{"formula": "Ga3 In3 N8 Sc2", "sg": "P3m1", "xc": "r²SCAN", "lowest zone-centre optic mode frequency (negative when imaginary) [cm^-1]": 42.66, "κl,avg (300 K) [W m⁻¹ K⁻¹]": 38.59, "in-plane (⊥ c) lattice thermal conductivity at 300 K [W m⁻¹ K⁻¹]": 50.06, "phonon thermal conductivity along the c-axis at 300 K [W m⁻¹ K⁻¹]": 15.63, "mean phonon thermal conductivity κph at 300 K, excluding phonon-isotope scattering [W m⁻¹ K⁻¹]": 39.66}
{"formula": "La3Ga2", "sg": "I4/mmm", "case": "+3% biaxial strain in the (001) plane", "xc": "HSE06", "N(E) within ~0.2 eV of EF [states/eV per atom]": 1.068}